DFT results

the gas-phase reaction C6H5NH2 + SiH(OSiH3)3 → H2 + Si(OSiH3)3(NHC6H5) (second reactant: a molecular model of a hydride; surface modeled: silica) was studied in transition-state theory with Eckart tunneling on PW6B95-D3(BJ)//ωB97X-D3(BJ) (remark: not checked against measurements), where its log10(k_∞/cm³ molecule⁻¹ s⁻¹) at 100 °C equals -37.0, its log10(k_∞/cm³ molecule⁻¹ s⁻¹) at 200 °C equals -32.8, its log10(k_∞/cm³ molecule⁻¹ s⁻¹) at 300 °C equals -30.0 and its log10(k_∞/cm³ molecule⁻¹ s⁻¹) at 400 °C equals -28.0.
zinc blende Al0.75Sc0.25N with Si on 18.8% of the cation sites and compensating vacancies on 6.25% of the cation sites (stress-free, one quasi-random Al24Sc12Si9N48 cell) was studied in PBEsol (remark: not checked against measurements), where its unit-cell dimension a equals 4.435 Å.
Within DD-PBE0, interstitial H in a-InGaZnO4 cooled at a rate of 3 K ps⁻¹ (independent structural model 7 with 168 atoms) (remark: a learned potential made the glass; not checked against measurements) is found to have an E_CBM − ε(+1/-1) for the lowest-energy site at each q (hydride only at q = -1) of -0.33 eV and an energy separation E_C − E_T for the +1/-1 transition between the lowest-energy sites of the two charge states of -0.07 eV.
The reaction N-H* + Hf(NMe2)4 → N-Hf(NMe2)3* + HNMe2 (Hf(NMe2)4 = tetrakis(dimethylamido)hafnium) at a full inhibitor layer of CF3COOH (bound by CF3COOH + NH2* → C2O2F3* + NH3; 3.4 per nm²) on amorphous Si3N4 with 4.3 NH2 and 4.3 NH per nm² (1.16 nm² cell, gas at 10 Pa) was studied in transition-state theory on optB88-vdW//r2SCAN+rVV10 (remark: not checked against measurements; its edge-sharing tetrahedra may be unusually reactive; one patch of a glass that a learned potential made; the slab has a lower form; with estimated vibrations), where its activation energy for reaction out of the adsorbed state from the Arrhenius equation at 250 °C equals 1.45 eV, its lg(k/s⁻¹) for the reaction starting from the adsorbed state, 250 °C equals -4.7 and its log10 of the reactive sticking coefficient at 250 °C equals -14.6.
antipolar orthorhombic (Pbca) Hf0.5Zr0.5O2 doped with 6.25 cat.% Si (Hf15Zr15Si2O64 SQS supercell, one configuration, matched to the polar phase's (001) plane at -2% biaxial strain, own lowest-energy orientation) was studied in r2SCAN+rVV10, where its Q_Bader(Si), mean equals 3.28 e, its Q_Bader(Hf), mean equals 2.73 e, its Q_Bader(Zr), mean equals 2.69 e and its Q_Bader(O), mean equals -1.37 e.
Within r2SCAN-D4//ωB97X-D3(BJ), the encounter complex in the gas-phase protolytic reaction of HfCl4 with HCOOH yielding Hf(HCOO)Cl3 and HCl (singlet state) (remark: not checked against measurements) is found to have an enthalpy at 298 K with respect to the infinitely separated reactants of -76.8 kJ/mol.
Within transition-state theory on rev-vdW-DF2//r2SCAN+rVV10, MoCl5 adsorbed on a full inhibitor layer of benzenethiol (bound by PhSH + OH* → C6H5S* + H2O; 2.7 per nm²), less one molecule per cell, on amorphous Al2O3 surface bearing 7.2 OH groups per nm² (1.11 nm² periodic slab, gas held at 10 Pa) (remark: not checked against measurements; one patch of a glass that a learned potential made; the slab has a lower form; with estimated vibrations) is found to have a log10 θ_mol,eq (fractional, non-reactive) at 400 °C of -4.5.
Within HSE06 (partly with r2SCAN force constants) + T-matrix and Boltzmann transport, a substitutional antimony impurity at the arsenic site (Sb_As) in zinc-blende aluminum arsenide (charge state q = 0) (remark: the same calculation in r2SCAN missed its lab check) is found to have a critical defect concentration for a 10% drop in κ_L at 300 K of 7.5e+18 per cm³ and a critical defect concentration for a 50% drop in κ_L at 300 K of 1.1e+20 per cm³.
An O atom (in O2; bonded to O, and to Si of the surface) of reacted O3 (split into CH3O (with CH3 from the slab, with no bond to the surface) and O2 (on C and Si)) on a-SiO2 (4.1 Si-CH3/nm²) (adsorbate coverage of 0.69 per nm²) was studied in r2SCAN ΔSCF on r2SCAN+rVV10 geometries (remark: not checked against measurements; one small patch, and a learned potential made the glass; other products may be lower), where its ΔBE(O 1s) vs. O bonded to O in O3(g) equals -3.67 eV, its O 1s initial-state shift vs O bound to O in gaseous O3 equals -2.12 eV and its O 1s final-state shift with respect to O bound to O in gas-phase O3 equals -1.55 eV.
Within ωB97X-D3(BJ), gaseous GaHFCl⁺ (doublet, cation of: chlorofluorohydridogallium) is found to have a R_Ga–H of 1.513 Å, a R_Ga–F of 1.700 Å, a R_Ga–Cl of 2.429 Å, a Cl-Ga-F bond angle of 91 degrees, a Cl-Ga-H bond angle of 113 degrees and a F-Ga-H bond angle of 156 degrees.
Within HSE06+rVV10 on r2SCAN+rVV10 geometries, one Ag atom on free-standing monolayer 1T-PtS2 with two S vacancies, one in each face and as close as they can be (where it lands, in a periodic sheet of 46 atoms) is found to have an E_HOMO − E_vac (atom side) of -5.77 eV and an E_LUMO vs. vacuum level on the side with the atom of -4.63 eV.
gas-phase abstraction from HfCl4 by atomic hydrogen to form HfCl3 and HCl was studied in ωB97X-D3(BJ), where its ΔS‡ (298 K, 1 bar, doublet path, vs. separated reactants) equals -69.0 J/(mol K) and its zero-point vibrational energy contribution to the enthalpy of activation from separated reactants along the doublet path equals 13.6 kJ/mol.
A substitutional zinc impurity at the gallium site (Zn_Ga) in wurtzite gallium nitride (P63mc, #186) (defect charge -1, conc. 1E20 cm-3, temp. 300 K, relaxation-time approx., w/o free-carrier scattering) was studied in PBEsol (partly with r2SCAN force constants) + T-matrix and Boltzmann transport (remark: the same calculation in r2SCAN missed its lab check on dopants that give free carriers; the defect's scattering is probably a little low), where its frequency at which the cumulative κ_L reaches 50% of its total equals 2.7 THz and its MFP at the 50% point of the phonon thermal conductivity accumulation function equals 560 nm.
Within HSE06, Pt_Se in free-standing monolayer 2H-WSe2 (remark: a hybrid suits the metal reservoir poorly; a lower bound, as the guest's own compounds aren't counted; not checked against measurements) is found to have a formation energy of the neutral defect, W-rich, relative to face-centred cubic Pt of 1.66 eV and a formation energy of the neutral defect, Se-rich, relative to face-centred cubic Pt of 2.63 eV.
Within HSE06, V_Ge near the fully strained Si0.75Ge0.25/Si(001) heterointerface (7.6 Å from interface 1 on the Si0.75Ge0.25 side, at a site with 2 Ge and 2 Si nearest neighbours) (remark: one site in one model; this method missed its lab check) is found to have a vertical transition level relative to the valence band maximum of Si0.75Ge0.25, q = 0 → -1 of 0.64 eV, a Franck-Condon shift in the final state of the 0 → -1 charge transition of 0.17 eV, a vertical transition level relative to the valence band maximum of Si0.75Ge0.25, q = -1 → 0 of 0.31 eV, a Franck-Condon shift in the final state of the -1 → 0 charge transition of 0.16 eV and a configuration coordinate displacement ΔQ for the 0/-1 transition of 3.1 amu^½ Å.
Within r2SCAN+rVV10, a wurtzite AlN(0001) thin-film capacitor with its top and bottom Ta(111) electrodes shorted together (8 cation planes thick, bcc Ta strained to fit the film, abrupt single-domain model, planes counted from the interface that the polarization points away from) (remark: not checked against measurements; an electrode reconstructed) is found to have a mean cation Bader charge q_Bader in cation plane 1 of 2.39 e, a mean cation Bader charge q_Bader in cation plane 2 of 2.40 e, a mean cation Bader charge q_Bader in cation plane 3 of 2.40 e, a mean cation Bader charge q_Bader in cation plane 4 of 2.40 e, a mean cation Bader charge q_Bader in cation plane 5 of 2.40 e and a mean cation Bader charge q_Bader in cation plane 6 of 2.40 e.